[r2SCAN] ScMnRu2C (P4/mmm): ε_2^inter(0.5 eV) = 55, ε_2^inter(0.75 eV) = 40, ε_2^inter(1 eV) = 25, ε_2^inter(1.25 eV) = 15, ε_2^inter(1.5 eV) = 15, ε_2^inter(2 eV) = 21
[r2SCAN] SrLaPd5Ge2 (#123): ε_2^inter(0.5 eV) = 37, ε_2^inter(0.75 eV) = 20, ε_2^inter(1 eV) = 17, ε_2^inter(1.25 eV) = 20, ε_2^inter(1.5 eV) = 17, ε_2^inter(2 eV) = 13
[r2SCAN] Ti2AgGa3 (#44): ε_2^inter(0.5 eV) = 53, ε_2^inter(0.75 eV) = 47, ε_2^inter(1 eV) = 35, ε_2^inter(1.25 eV) = 27, ε_2^inter(1.5 eV) = 21, ε_2^inter(2 eV) = 17
[r2SCAN] Zr3Cu4Ge2 (#189): ε_2^inter(0.5 eV) = 42, ε_2^inter(0.75 eV) = 28, ε_2^inter(1 eV) = 27, ε_2^inter(1.25 eV) = 24, ε_2^inter(1.5 eV) = 23, ε_2^inter(2 eV) = 22
[r2SCAN] Y2ScZnN (#123): ε_2^inter(3 eV) = 9.9, ε_2^inter(5 eV) = 5.1
[r2SCAN] YMg2Cu2 (#11): ε_2^inter(0.5 eV) = 80, ε_2^inter(0.75 eV) = 43, ε_2^inter(1 eV) = 28, ε_2^inter(1.25 eV) = 22, ε_2^inter(1.5 eV) = 22, ε_2^inter(2 eV) = 16
[r2SCAN] TiNi6Zn5 (P2/m): ε_2^inter(3 eV) = 13, ε_2^inter(5 eV) = 7.4
[r2SCAN] Sr2YPd4Ge3 (#115): ε_2^inter(3 eV) = 8.2, ε_2^inter(5 eV) = 6.2
[r2SCAN] ZrCuGe2 (#129): ε_2^inter(3 eV) = 17, ε_2^inter(5 eV) = 11
[r2SCAN] La2Rh3PdGa4 (#115): ε_2^inter(0.5 eV) = 83, ε_2^inter(0.75 eV) = 64, ε_2^inter(1 eV) = 43, ε_2^inter(1.25 eV) = 24, ε_2^inter(1.5 eV) = 20, ε_2^inter(2 eV) = 17
[r2SCAN] La3Ir2Ga3 (#12): ε_2^inter(3 eV) = 12, ε_2^inter(5 eV) = 8.5
[r2SCAN] HfPt6Al (P4/mmm): ε_2^inter(3 eV) = 24, ε_2^inter(5 eV) = 10
[r2SCAN] Pd2Pt9Zn (#123): ε_2^inter(0.5 eV) = 156, ε_2^inter(0.75 eV) = 104, ε_2^inter(1 eV) = 64, ε_2^inter(1.25 eV) = 46, ε_2^inter(1.5 eV) = 34, ε_2^inter(2 eV) = 22
[r2SCAN] ScVRu2 (#123): ε_2^inter(0.5 eV) = 16, ε_2^inter(0.75 eV) = 19, ε_2^inter(1 eV) = 27, ε_2^inter(1.25 eV) = 34, ε_2^inter(1.5 eV) = 42, ε_2^inter(2 eV) = 50
[r2SCAN] Nb5P4 (#87): ε_2^inter(3 eV) = 16, ε_2^inter(5 eV) = 11
[r2SCAN] Zr5GaSb2 (#140): ε_2^inter(3 eV) = 11, ε_2^inter(5 eV) = 9.4
[r2SCAN] Hf3CoNi2 (#123): ε_2^inter(3 eV) = 14, ε_2^inter(5 eV) = 13
[r2SCAN] Sr2PtGaN (#11): ε_2^inter(3 eV) = 9.4, ε_2^inter(5 eV) = 4.0
[r2SCAN] CaPd5In7 (Imm2): ε_2^inter(0.5 eV) = 100, ε_2^inter(0.75 eV) = 76, ε_2^inter(1 eV) = 51, ε_2^inter(1.25 eV) = 31, ε_2^inter(1.5 eV) = 24, ε_2^inter(2 eV) = 14
[r2SCAN] Y3NbRu4 (#123): ε_2^inter(0.5 eV) = 48, ε_2^inter(0.75 eV) = 33, ε_2^inter(1 eV) = 28, ε_2^inter(1.25 eV) = 29, ε_2^inter(1.5 eV) = 24, ε_2^inter(2 eV) = 19
[r2SCAN] CaScAu2Ga2 (#164): ε_2^inter(3 eV) = 14, ε_2^inter(5 eV) = 8.4
[r2SCAN] SrCa5Ag6 (#10): ε_2^inter(0.5 eV) = 9.3, ε_2^inter(0.75 eV) = 3.5, ε_2^inter(1 eV) = 3.2, ε_2^inter(1.25 eV) = 4.4, ε_2^inter(1.5 eV) = 6.0, ε_2^inter(2 eV) = 11
[r2SCAN] SrZn2InGe (I4mm): ε_2^inter(3 eV) = 17, ε_2^inter(5 eV) = 5.4
[r2SCAN] ScTa4C4 (#87): ε_2^inter(0.5 eV) = 50, ε_2^inter(0.75 eV) = 43, ε_2^inter(1 eV) = 34, ε_2^inter(1.25 eV) = 30, ε_2^inter(1.5 eV) = 27, ε_2^inter(2 eV) = 18
[r2SCAN] La3Pd2Sn4 (#12): ε_2^inter(3 eV) = 12, ε_2^inter(5 eV) = 9.0
[r2SCAN] SrPd2As2 (I4/mmm): ε_2^inter(3 eV) = 6.9, ε_2^inter(5 eV) = 7.6
[r2SCAN] ScRh6Ir (Fm-3m): ε_2^inter(0.5 eV) = 196, ε_2^inter(0.75 eV) = 101, ε_2^inter(1 eV) = 69, ε_2^inter(1.25 eV) = 51, ε_2^inter(1.5 eV) = 42, ε_2^inter(2 eV) = 25
[r2SCAN] dicobalt arsenide (Co2As) (#225): ε_2^inter(0.5 eV) = 21, ε_2^inter(0.75 eV) = 17, ε_2^inter(1 eV) = 18, ε_2^inter(1.25 eV) = 24, ε_2^inter(1.5 eV) = 27, ε_2^inter(2 eV) = 15
[r²SCAN+rVV10] Sr2CaInO (P4/mmm): ε_2^inter(3 eV) = 8.5, ε_2^inter(5 eV) = 3.4
[r2SCAN] ScPd6Ga2 (#12): ε_2^inter(3 eV) = 14, ε_2^inter(5 eV) = 6.8
[r2SCAN] TiNb14In (#123): ε_2^inter(3 eV) = 18, ε_2^inter(5 eV) = 16
[r2SCAN] Hf2NiSi2 (#127): ε_2^inter(0.5 eV) = 21, ε_2^inter(0.75 eV) = 34, ε_2^inter(1 eV) = 25, ε_2^inter(1.25 eV) = 28, ε_2^inter(1.5 eV) = 29, ε_2^inter(2 eV) = 21